Calculations on Ag8Ce3In4Y in Pm-3m with PET-OMat-S (machine-learned potential) yield a formation energy of -0.3 eV per atom.
With r²SCAN-L, we obtain for F8GeSnZr in Cm (remark: doubtful: it includes the strain energy of another functional's geometry) a formation energy of -2.9 eV per atom.
With DFT (PBEsol), we obtain for plutonium oxybromide in P4/nmm a formation energy of -2.7 eV per atom. Experimentally, it has a formation enthalpy of -872.8 kJ/mol.
With r²SCAN+D3(BJ), we obtain for SeV2 in P4/nmm a formation energy of -0.5 eV per atom.
Calculations on Co3Fe2Ni4Pt3 in P-1 with MACE-MPA-0 (machine-learned potential) yield a formation energy of -0.1 eV per atom.
With rVV10, we obtain for At2BrCl5 in Cm a formation energy of -0.5 eV per atom.
With LAK, we obtain for scandium(III) telluride in R-3c (remark: doubtful: it includes the strain energy of another functional's geometry) a formation energy of -1.3 eV per atom.
With DFT (PBEsol), we obtain for Al2GaIn2P3S3 in Pmm2 a formation energy of -0.5 eV per atom.
Calculations on CoPtNi3 in I4mm with TM (remark: doubtful: it includes the strain energy of another functional's geometry) yield a formation energy of 0.0 eV per atom.
Calculations on Ce3La3MgSn in P-4m2 with MS0 (remark: doubtful) yield a formation energy of -0.2 eV per atom.
Calculations on CaFe2Si2 in I4/mmm with HSE06 hybrid DFT (remark: doubtful: it includes the strain energy of another functional's geometry) yield a formation energy of -0.3 eV per atom.
Calculations on Fe4Pt2Pd2Ni in C2/m with DFT (PBEsol) yield a formation energy of -0.1 eV per atom.
With HSE06 hybrid DFT, we obtain for Ag2Se5Sr2Zr in C2/m a formation energy of -1.4 eV per atom.
Calculations on Cr5V3 in P4/mmm with r²SCAN+rVV10 yield a formation energy of 0.1 eV per atom.
Calculations on Sr2HfTe4 in Pbam with LAK (remark: doubtful: it includes the strain energy of another functional's geometry) yield a formation energy of -1.4 eV per atom.
With r²SCAN+D3(BJ), we obtain for a sheet of TaMoS3Se in Pmc21 (1 layer) a formation energy of -1.0 eV per atom.